{"formula": "Co2PdTa4Se12", "sg": "C2/m, monoclinic", "xc": "r2SCAN+rVV10", "electrons per atom (filled shells, Co 3d)": 7.8, "band centre from the Fermi level (filled shells, Co 3d) [eV]": -1.89, "electrons per atom (filled shells, Pd 4d)": 9.0, "band centre from the Fermi level (filled shells, Pd 4d) [eV]": -3.04, "electrons per atom (filled shells, Ta 5d)": 3.9, "electrons per atom (filled shells, Se 4p)": 4.3}